Simulation summary

NaZrTcH6 (space group #216) was studied in LDA, where its average volume per atom equals 8.1 Å^3/atom.
Li2SrO2 (space group #164) was studied in r2SCAN+rVV10, where its E_f equals -2.35 eV per atom.
La3O3(BO3) (space group #36) was studied in r2SCAN, of the electrons alone, at long wavelengths, where its refractive index equals 1.976 and its birefringence Δn equals 0.129. In experiments on La3O3(BO3) (phase not stated), the refractive index is 1.953 (at 589 nm, greatest principal value).
Within r2SCAN, averaged at 300 K, Tl2Ga2Sb2O7 (space group #164) is found to have an average effective mass of holes of 6.48 m_0.
rubidium hexafluorozirconate (Rb2ZrF6) (space group #164) was studied in HSE, where its calculated smallest direct band-gap energy E_g,dir equals 9.12 eV.
Within GGA-PBEsol, CaMgPd (space group #129) (wavelength: 800, thickness: 10) is found to have a smallest principal plasma frequency ħω_p of 3.51 eV, a middle principal plasma frequency normalised by the highest of 1, a spectral reflectance at 800 nm of 79 %, a −ε_1/ε_2 at 800 nm of 1.38, a lightness in CIE L*a*b* colour space of 87 and a CIELAB red–green component of -1.
Within r²SCAN, BaMg4B5 (space group #123) is found to have a width of the photon-energy interval showing hyperbolic behaviour of 0.00 eV, a CIELAB chroma of 15, a lightness in CIE L*a*b* colour space of 88, a CIELAB red–green component of 3, a b* component in CIE L*a*b* color space of 15 and a smallest principal plasma frequency ħω_p of 0.80 eV.
KZn4As3 (space group #166) was studied in r2SCAN+rVV10, where its density ρ equals 5.09 g/cm³ and its atomisation energy per atom equals 2.47 eV per atom.